Simulation summary

[PBEsol] amorphous phase of W₄₈N₁₂O₄₀, melted and then quenched (remark: a learned potential made the glass): min. N–N NN distance = 2.52 Å, closest N···O contact = 2.36 Å, closest N···W contact = 1.78 Å, min. O–O NN distance = 2.32 Å, closest O···W contact = 1.72 Å, min. W–W NN distance = 2.43 Å
[PBEsol] amorphous phase of Ru₅₄W₃₆N₁₀, melted and then quenched (remark: not fully relaxed; a learned potential made the glass): min. N–N NN distance = 2.48 Å, closest N···W contact = 1.93 Å, closest N···Ru contact = 1.94 Å, min. W–W NN distance = 2.51 Å, closest W···Ru contact = 2.37 Å, min. Ru–Ru NN distance = 2.30 Å
[PBEsol] amorphous Ru54Mo36N10, melt-quenched (remark: a learned potential made the glass): min. N–N NN distance = 2.54 Å, closest N···Mo contact = 1.96 Å, closest N···Ru contact = 1.96 Å, min. Mo–Mo NN distance = 2.52 Å, closest Mo···Ru contact = 2.36 Å, min. Ru–Ru NN distance = 2.43 Å
[PBEsol] cubic niobium metal (Nb) (Im3̄m, cubic), N atoms dispersed at random in the lattice interstices, concentration of 6.0 per 100 host sites: smallest nearest-neighbour separation between nitrogen atoms = 2.96 Å, d_min(N–Nb) = 1.99 Å, smallest nearest-neighbour separation between niobium atoms = 2.63 Å